Simulation summary

the gas-phase reaction SiMe3(NH2) → SiMe3 + NH2 by r²SCAN-D4//PBE0-D3(BJ) (remark: not checked against measurements) → bond-breaking enthalpy at 298 K 425.0 kJ/mol